* tetragonal MoGeAs (space group P4/nmm, No. 129): MACE-MPA-0 (machine-learned potential) shear modulus (Hill average) 61.65 GPa, Young's modulus (Hill average) 167.5 GPa, elastic constant C11 251.4 GPa, elastic constant C12 220.6 GPa, elastic constant C13 128.0 GPa, elastic constant C33 324.9 GPa
* Ca2SnGeS4 (space group P2/m), on the lattice of Ca2SnGeSe4: DFT (LDA) theoretical smallest direct gap 1.199 eV
* orthorhombic GaH3 (space group Immm, No. 71), lattice fixed to that of AlH3: r2SCAN+D3(BJ) density of states within about 0.2 eV of the Fermi level 0.095 states/eV per atom
* monoclinic Ca4TeSF4 (space group C2/m, No. 12): HISS theoretical band gap 3.44 eV
* orthorhombic ZrNb3C2N2 (space group Pmmm, No. 47): PET-OMAD-S (machine-learned potential) shear modulus (Hill average) 142.1 GPa, Young's modulus (Hill average) 360.8 GPa, Poisson's ratio (Hill average) 0.269, longitudinal speed of sound in a polycrystal 7.553 km/s, transverse speed of sound in a polycrystal 4.244 km/s, elastic Debye temperature 630.3 K
* rhombohedral In2Ga2Al3Sb7 (space group R3m, No. 160): DFT (r2SCAN) (remark: without LO-TO splitting) highest zone-center phonon 326 cm-1
* monoclinic MgPb2I6 (space group C2/m, No. 12): rVV10 lowest optical phonon at the zone centre (negative if imaginary) 13.39 cm⁻¹
* orthorhombic YWN3 (space group Ama2, No. 40): DFT (r2SCAN) lattice constant a 3.746 Å, lattice constant b 14.56 Å, lattice constant c 5.427 Å, density 7.066 g/cm³, mean distance to the nearest neighbour 1.947 Å
* RhPt2Al2 (space group P-3m1): hybrid DFT (HSE06) (remark: without LO-TO splitting) highest zone-center phonon 347 cm-1
* hexagonal TiVS2Te2 (space group P-6m2, No. 187), lattice fixed to that of TiMoS2Te2: vdW-DF-C09 density of states within about 0.2 eV of the Fermi level 0.735 states/eV per atom, spin polarisation near the Fermi level 5.76 %, largest spin moment on one atom 0.891 μB
* tetragonal AgCuIn2Te4 (space group I-42m, No. 121): DFT (PBEsol) volume 31.2 Å³/atom
* hexagonal ordered Ba0.5Ca0.5As (space group P-6m2, No. 187), under uniaxial strain of -1% in the [1-100] direction: optB88-vdW volume 31.5 Å³/atom
* trigonal TiReSSe3 (space group P3m1, No. 156): BEEF-vdW formation energy -0.61 eV/atom
* tetragonal SrLa2S2F4 (space group I4/mmm, No. 139), (001)-plane biaxial strain: -1%: DFT (r2SCAN) (remark: without LO-TO splitting) highest zone-center phonon 384 cm-1
* orthorhombic RaAlInTe4 (space group I222, No. 23), under uniaxial strain of +2.4% in the [100] direction: r2SCAN+rVV10 energy relative to the unstrained cell 3.308 meV/atom, uniaxial stress, positive in tension 1.180 GPa
* monoclinic MgZn5TeSSe4 (space group Cm, No. 8): DFT (r2SCAN) volume 23.7 Å³/atom